First-principles data

crystal	system	method	remark	result
clean TiN(100)	reaction C4H10N* + H2 → BuNH2 + H* at a full inhibitor layer of butylamine (bound by BuNH2 → C4H10N* + ½ H2; 5.6 per nm²), supercell area of 1.78 nm²	r2SCAN+rVV10	this method missed its lab check on layers' densities and losses	energy barrier with respect to the adsorbed state 0.28 eV; apparent barrier (transition state vs. separated reactants) 0.18 eV; E(adsorbed products) − E(separated reactants) -0.38 eV; net reaction energy with reactants and products at infinite separation 1.57 eV; ΔE_rxn (separated reactants → separated products, surface annealed) 1.19 eV; desorption energy E_des of the gas-phase product 1.95 eV
hydroxylated m-HfO2(-111) (2.3 terminal OH/nm², 2.3 bridging OH/nm²)	reaction O-H* + Ru(EtCp)2 → O-Ru(EtCp)* + EtCpH (Ru(EtCp)2 = bis(ethylcyclopentadienyl)ruthenium), supercell area of 1.31 nm²	optB88-vdW//r2SCAN+rVV10	r2SCAN+rVV10 missed its lab check on barriers	energy barrier with respect to the adsorbed state 1.90 eV; apparent barrier (transition state vs. separated reactants) 0.73 eV
methylated amorphous SiO2 (a model of SiOCH), with 2.8 Si-CH3 and 1.4 OH per nm², carrying the product of O-H* + Mo(cht)(CO)3 → O-Mo(CO)3(cht·H)*	reaction Mo(CO)3(cht·H)* + H2 → MoH(CO)3(cht·H)* + H* (with that H on an atom that held the fragment), supercell area of 1.45 nm²	HSE06-D3(BJ)//r2SCAN+rVV10	not checked against measurements; a higher saddle may lie on the way; one patch of a glass that a learned potential made; the precursor's own reaction is doubtful; the slab may have a lower form	energy barrier with respect to the adsorbed state 0.99 eV; apparent barrier (transition state vs. separated reactants) 0.89 eV